1. Tm-doped polar orthorhombic ZrO2 (Pca2₁) with Tm on 6.25% of cation sites and charge-compensating vacancies on 1.56% of O sites, 0 GPa, Zr30Tm2O63 quasirandom supercell, single configuration: DFT-HSE06 mean static dielectric constant at fixed strain 24.9, static dielectric constant for E ∥ a (long axis), clamped cell 20.8, ε22^S (static) 26.2, static dielectric tensor component ε33 at fixed strain, with 3 along the polar axis c 27.7
2. amorphous mixed oxide of indium, gallium and zinc in the atomic proportions 10:1:1, Zn atom (bonded to 4 O; 3.68 Å from the defect) at an O vacancy (charge 0; the missing O was bonded to 3 In and 1 Zn; nearest metals In at 2.1 Å, In at 2.1 Å, Zn at 2.6 Å, In at 2.9 Å and Zn at 3.7 Å): DFT-r2SCAN (remark: such values missed their lab check; a learned potential made the glass) ⁶⁷Zn quadrupolar coupling constant C_Q 22.2 MHz, quadrupolar asymmetry parameter ηQ 0.77
3. thermal ALD of Rh on Rh(111) from Rh(Me-amd)(CO)2, then O3, then H2, doses: 10 Pa for 2 s then 100 Pa for 10 s then 100 Pa for 10 s, with 5 s purges, Me-amd: N,N'-dimethylacetamidinate: a mean-field microkinetic model on RPBE//rev-vdW-DF2 (worse than guessing on published processes) (remark: this model missed its lab check; depends on steps whose barriers are unknown; the model has no sink for the precursor's carbon, so any that stays limits growth; near this end, growth that counts as self-limited may still rise with the dose) lower limit of the ALD temperature window (scanned from 50 to 400 °C) 150 °C
4. 3R-MoS2 (R3m), interstitial Au: r2SCAN+rVV10 Bader charge of the Au atom in charge state +1 0.25 e, Bader charge of the Au atom in charge state 0 0.31 e
5. amorphous mixed oxide of indium, gallium and zinc in the atomic proportions 2:3:1, O atom (bonded to 2 In, 1 Ga and 1 Zn; 3.77 Å from the defect) at interstitial H (charge -1; as H on metal; nearest metals Ga at 1.7 Å, In at 2.2 Å, Ga at 2.8 Å, Zn at 2.9 Å and In at 3.0 Å): DFT-r2SCAN (remark: such values missed their lab check; a learned potential made the glass; usually not the lowest form at this charge; includes a lasting rearrangement of the glass) ¹⁷O NMR quadrupolar coupling parameter C_Q -2.47 MHz, quadrupolar asymmetry parameter ηQ 0.41
6. amorphous mixed oxide of indium, gallium and zinc in the atomic proportions 5:1:3, O atom (neighbours Zn at 1.98 Å (which has 4 O), In at 2.19 Å (5 O), In at 2.30 Å (4 O), In at 2.34 Å (6 O); 3.65 Å from the defect) at an O vacancy (charge 0; the missing O was bonded to 2 In and 2 Zn; nearest metals Zn at 1.5 Å, In at 1.9 Å, In at 2.0 Å, Zn at 2.9 Å and Zn at 3.5 Å), broadening of 1 eV, energy axis shifted so the ZnO peak matches experiment: r2SCAN with half a core hole (remark: not checked against measurements; a learned potential made the glass; the structure isn't a minimum in HSE06) peak absorption cross section at the oxygen K edge (1st peak out of 3) 0.94 Mb, maximum cross-section σ_max of O K-edge absorption peak 2 of 3 1.02 Mb, O K-edge NEXAFS cross section at the 3rd of 3 maxima 0.52 Mb
7. anatase (titanium(IV) oxide), vanadium on the Ti site, charge +2, spin 1/2, about C1 symmetry, nucleus: O with 1 V at 1.79 Å and 2 Ti at 2.08 to 2.10 Å, 2.62 Å from the atom with the most spin: DD-PBE0 on HSE06 geometries (remark: a lower, rearranged state exists) isotropic ¹⁷O hyperfine constant A_iso -8.58 MHz, uniaxial hyperfine constant b of the oxygen-17 nucleus (A∥ = a + 2b) -8.80 MHz, CQ(¹⁷O) -2.15 MHz, ∫(ρ↑ − ρ↓) dV over the atom's Voronoi cell 0.052 electrons
8. hydroxylated α-Al2O3(0001), with 5.1 terminal OH and 5.1 bridging OH per nm², etch step *Al + *OH + HCl(g) + H2O(g) → *Al-Cl + H2O(g) + H2O(g) (HCl turning OH into H2O, with H2O as the proton's relay), 1.37 nm² cell: r2SCAN+rVV10 product Al-Cl bond length (new bond) 2.10 Å
9. clean tantalum (110) surface, ordered monolayer of the thiol C11H22S (R-SH → RS* + ½ H2, R = undec-10-enyl), 3.72 molecules/nm², 2 per cell: optB88-vdW on rev-vdW-DF2 geometries (remark: this kind of calculation missed its lab check; such changes were mostly too negative; noisy by about 0.05 eV) WF shift vs. uncoated substrate -1.86 eV
10. aluminum–silicon co-doped tetragonal ZrO2 (P42/nmc), on 6.25% and 3.12% of cation sites respectively, with 1.56% of O sites vacant as compensation, 0 GPa, Zr29Al2SiO63 quasirandom supercell, single configuration: r2SCAN+rVV10 mean bond length at Si sites 1.662 Å
11. non-crystalline In-Zn oxide of metal composition In:Zn = 1:1, O atom (bonded to 4 In; 3.60 Å from the defect) at an O vacancy holding one H (charge -1; as H on metal; the missing O was bonded to 3 In; nearest metals In at 2.1 Å, In at 2.2 Å, In at 2.3 Å, Zn at 3.1 Å and Zn at 3.2 Å): LAK on r2SCAN geometries (remark: such values missed their lab check; a learned potential made the glass; it may ionize in a larger cell; metals trap two of the electrons, and in HSE06 such forms are almost never as stable as charge +1) ¹⁷O NMR quadrupolar coupling parameter C_Q 2.28 MHz
12. a shorted capacitor of wurtzite AlN (0001) between Ti-ended TiN(111) electrodes, 8 cation planes thick, rock-salt TiN strained to fit the film, abrupt single-domain model, with 1/3 N added for each outermost cation at its top interface: LDA on r2SCAN+rVV10 geometries (remark: not checked against measurements) shift in the average of the top and bottom electron barriers on switching the polarization from down to up -0.11 eV, energy of the up-polarized state relative to the down-polarized state -1.71 J m-2
13. complex of an O vacancy and 2 substitutional Al (replacing 2 neighboring Hf) close to the amorphous HfO2/amorphous InGaZnO4 interface, 5.7 angstroms inside the HfO2 (amorphous) from interface 1: TASK (remark: one site in one model; shallow levels aren't counted; the defect moves or rebonds away from this site; includes a wider rearrangement of the stack) energetically favored charge state with the Fermi level at the top of the valence band of amorphous InGaZnO4 4 e, most stable charge state when EF lies at the CBM of a-InGaZnO4 0.00 e
14. α-cristobalite SiO2(101) with a single-silanol density of 4.9 nm⁻², band of the symmetric C-H stretch of CH3 bonded to Hf (one mode per cell) at the reacting site after the step O-H* + HfCp2Me2 → O-Hf(C5H5)2Me* + CH4, simulation cell of 1.6 nm²: r2SCAN+rVV10 (remark: such values missed their lab check in r2SCAN+rVV10; the product may have lower forms) harmonic frequency 2971 1/cm, 0→1 transition wavenumber (Morse oscillator estimate) 2841 1/cm, harmonic wavenumber with deuterium substituted for hydrogen 2128 1/cm
15. m-hafnium dioxide, Nb on the Hf site complexed with an O-site vacancy, charge 0, spin 1/2, on the O site with 4 Hf at a mean 2.20 Å, about C1 symmetry, nucleus: Hf with 7 O at 2.04 to 2.24 Å, 3.4 Å from the atom with the most spin: DFT-HSE06 ∫(ρ↑ − ρ↓) dV over the atom's Voronoi cell 0.005 electrons, d-projected spin magnetization within the atom's PAW sphere 0.004 electrons
16. diamond-cubic germanium, P–vacancy pair, at the measured lattice, charge 0, spin 1/2, about Cs symmetry, nucleus: P with 3 Ge at 2.38 Å, part of the defect, 3.75 Å from the atom with the most spin: PBEsol on HSE06 geometries (remark: probably depends on the cell's size; sensitive to the k-mesh; rough, as it's sensitive to the k-mesh; the isotropic part lacks core polarization; in a test radical the isotropic part was over 25% off the all-electron value) isotropic hfcc a(³¹P) 1.44 MHz, dipolar ³¹P hyperfine coupling T (A∥ = A_iso + 2T) -0.09 MHz
17. Ca at the Σ5 (210)[001] symmetric tilt grain boundary in bcc Mo, one solute atom per 0.89 nm²: DFT-r2SCAN (remark: only its sign was checked against measurements) solute-induced change in the work of separation per solute atom in the Rice-Wang model, solute staying where cleavage leaves it (negative = embrittling) -2.00 eV, ΔW_sep (solute at its as-cleaved surface site) -0.36 J m-2
18. HF-mediated cleavage, with H3PO4, of the Si–O bond in the SiO_xN_y cluster Si(NH2)(OH)2–OSiH3 in aqueous solution, 3 more waters included explicitly, 1 mol dm⁻³ etchant with its components already associated, proceeds associatively, not by the lowest path found: ωB97M-V/SMD//B3LYP-D4 (remark: this method missed its lab check) free energy of activation ΔG_act (25 °C, max. rise from reactants or any prior minimum) 62.6 kJ/mol
19. single W adatom on Al-substituted Cu(111) (Al in 1/4 of the top layer): transition-state theory on PBEsol with r2SCAN+rVV10's prefactor (remark: not checked against measurements; functionals disagree on its spin; the added element's arrangement is assumed; the prefactor is assumed, and may be tenfold off) Γex per path for adatom exchange with a surface atom at 25 °C 18 s⁻¹, Γex per path for adatom exchange with a surface atom at 100 °C 2800 s⁻¹, Γex per path for adatom exchange with a surface atom at 250 °C 840000 s⁻¹, Γex per path for adatom exchange with a surface atom at 400 °C 2e+07 s⁻¹
20. amorphous mixed oxide of indium, gallium and zinc in the atomic proportions 3:1:1, In atom (bonded to 7 O; 3.98 Å from the defect) at an O vacancy holding one H (charge -1; as H on metal; the missing O was bonded to 2 In and 2 Zn; nearest metals Zn at 1.9 Å, In at 2.2 Å, In at 2.3 Å, Zn at 2.3 Å and Zn at 3.0 Å): DFT-r2SCAN (remark: not checked against measurements; a learned potential made the glass; it may ionize in a larger cell; metals trap two of the electrons, and in HSE06 such forms are almost never as stable as charge +1; without the cell's charged background, about 0.2 eV higher per unit of positive charge; with the core hole its sign may differ) In 1s BE shift (initial state only) vs. mean In BE of the defect-free film 0.26 eV, initial-state indium 1s core-electron binding energy minus that of the same atom without the defect 0.02 eV
21. dimerized 2×1 (100) surface of Si0.5Ge0.5 with one hydrogen atom chemisorbed on each dimer atom, band of the symmetric N-C stretch of CH3 bonded to N (3 modes per cell) at the reacting site after the step Si-H* + Hf(NMe2)4 → Si-Hf(NMe2)3* + HNMe2, simulation cell of 1.2 nm²: r2SCAN+rVV10 (remark: one random arrangement of the alloy; the product may have lower forms) bond length averaged over the stretching bonds 1.450 Å, bond-parallel Cartesian force constant k∥ between the two bonded atoms 20.2 eV/Å², contrib. of named motion to band 76 %
22. polar o-HfO2 co-doped with cation-site La (6.25%) and anion-site H (3.12%), zero pressure, single Hf30La2O62H2 SQS realization, lowest switching path found with all atoms free to move independently, 32 f.u.: HSE06 on r2SCAN+rVV10 geometries calculated band gap Eg (at the transition state) 5.7 eV
23. amorphous mixed oxide of indium, gallium and zinc in the atomic proportions 1:1:4, O atom (neighbours Ga at 1.86 Å (which has 4 O), Zn at 2.07 Å (5 O), Zn at 2.09 Å (4 O), In at 2.25 Å (5 O)), quenched sample no. 5, free of defects: DFT-r2SCAN (remark: not checked against measurements; a learned potential made the glass) O 1s BE shift (initial state only) vs. mean O BE of the defect-free film 0.05 eV
24. amorphous mixed oxide of indium, gallium and zinc in the atomic proportions 2:1:1, metal atom (of those within 4 Å) whose 1s level changes most at interstitial H (charge +1): LAK on r2SCAN geometries (remark: such values missed their lab check; a learned potential made the glass; some sites include a lasting rearrangement of the glass) site-averaged magnitude of the ⁷¹Ga NMR quadrupolar coupling C_Q (7 such Ga sites) 19.6 MHz, minimum absolute ⁷¹Ga quadrupolar coupling constant C_Q among 7 sites where that atom is Ga 15.0 MHz, largest magnitude of the ⁷¹Ga quadrupole coupling constant C_Q over 7 sites where the metal is Ga 25.6 MHz, 1σ spread in the absolute ⁷¹Ga quadrupole coupling constant C_Q across 7 sites where the atom is Ga 4.0 MHz
25. diffusion of the pair of substitutional Cl and a vacancy on Si sites along the coincidence interface of tetragonal MoSi2(110) with β-Si3N4(0001), 3:1 lattice match, 29.9° rotation, strains of 3.1% and 2.8% in Si3N4: RPBE (remark: the same calculation in r2SCAN missed its lab check; an idealized interface) segregation energy relative to the same defect in bulk MoSi2 (negative = favourable) -2.14 eV
26. rock-salt lead sulphide, interstitial W atom: r2SCAN+rVV10 with HSE06 band edges (remark: a lower state may be missing; spin-orbit coupling matters here, and is left out; less sure for a partly filled d or f shell; this method missed its lab check) E(+3/+4) - E_VBM 0.67 eV, E_CBM - E(+3/+4) 0.13 eV
27. unsupported 6-cation-layer (111) slab cleaved from ferroelectric o-Hf0.5Zr0.5O2 (Pca21), polar axis c, Hf and Zr in alternate planes, with 1 × (OH⁻ added on the positive face and H⁺ added on the negative face), doped with 1 Ti for Hf per 45 Å² cell, dopants in the outermost cation layer at the polarization's negative face: one-shot HSE06 on r2SCAN+rVV10 orbitals and geometries (remark: not checked against measurements; sensitive to the arrangement of H; the k-mesh can miss a band edge) ionization energy at the positive polar face 7.35 eV, ionization energy of the negative polar surface 6.83 eV, electron affinity (positive polarization face) 2.63 eV, Eea (negatively polarised face) 2.11 eV, calculated band gap Eg (counting any surface states) 4.7 eV
28. 4H-carborundum (No. 186), Be on the Si site complexed with an interstitial F atom, 4H polytype, charge 0, spin 1/2, on the hexagonal site of Si, about Cs symmetry, nucleus: F with 1 C at 1.48 Å and 1 Be at 1.52 Å, part of the defect, 2.29 Å from the atom with the most spin: DFT-HSE06 ∫(ρ↑ − ρ↓) dV over the atom's Voronoi cell 0.034 electrons, Ns↑ − Ns↓ in the atom's PAW sphere 0.005 electrons, l = 1 component of the spin population in the atom's PAW sphere 0.014 electrons
29. (Ca, W) co-doped monoclinic HfO2 (P21/c) with 6.25% Ca and 6.25% W on the cation sites, 0 GPa, Hf28Ca2W2O64 quasirandom supercell, single configuration: DFT (LDA) mean static dielectric constant at fixed strain 18.5, smallest principal static relative permittivity, strain-clamped 15.1, intermediate principal low-frequency dielectric constant at constant strain, ionic plus electronic 19.5, largest principal static dielectric constant at fixed strain 21.1
30. non-crystalline In-Ga oxide of metal composition In:Ga = 1:5, 14 non-hydroxyl O atoms (those within 4 Å of the defect) at interstitial H (charge +1; as a hydroxyl; nearest metals Ga at 2.4 Å, Ga at 2.5 Å, Ga at 2.6 Å, Ga at 3.0 Å and Ga at 3.4 Å): DFT-r2SCAN (remark: not checked against measurements; a learned potential made the glass; without the cell's charged background, about 0.2 eV higher per unit of positive charge) average initial-state O 1s core-level binding energy shift relative to the same atoms in the defect-free structure 0.06 eV
31. Si(SiH3)3–Cl + HF reaction in water (Si–Cl cleavage, cluster model of Si following a halogen etch), 3 additional explicit water molecules, 1 M etchant, associative mechanism: ωB97M-V/C-PCM//B3LYP-D4 (remark: this method missed its lab check) first transition-state free energy with respect to infinitely separated reactants (silicon–fluorine bond formation and hydrogen transfer, 25 °C) 34.2 kJ/mol, ΔGIM relative to the sum of the isolated reactants (adduct intermediate, T = 25 °C) 21.5 kJ/mol, relative free energy of the product complex (PC) at 25 °C, with the sum of the isolated reactants set to zero 7.3 kJ/mol
32. rock-salt MgO with 4 Al for Mg and 2 Mg vacancies in 16 formula units, lowest arrangement found, stress-free, space group C2/m, pseudocubic axes a ≤ b ≤ c, single domain at 0 K and fixed strain: DFT (LDA) (remark: not checked against measurements; r2SCAN+rVV10 misses the rise in permittivity seen in real (Be,Mg)O films) a-axis large-signal dielectric constant κ for a ±1 MV/cm field swing 22.3, induced polarization along the a axis at E = 1 MV/cm 1.88 μC cm⁻², stored energy density ∫E dP from 0 to 1 MV/cm along a 0.94 J/cm³